RbKCu$_2$C$_4$ (Pmmm) (2/2 superlattice) was studied in DFT-r2SCAN, where its E$_f$ equals 0.2 eV atom⁻¹. HfScNb2 (Cmm2) was studied in DFT-HSE06, where its E$_f$ equals 0.1 eV atom⁻¹. Within optB88-vdW, Nb$_3$Ru (Cmcm) (remark: doubtful: it includes the strain energy of another functional's geometry) is found to have an E$_f$ of -0.2 eV atom⁻¹. Within DFT (LDA), PbTlSeBr (R3m) (remark: doubtful: it includes the strain energy of another functional's geometry) is found to have an E$_f$ of -0.8 eV atom⁻¹.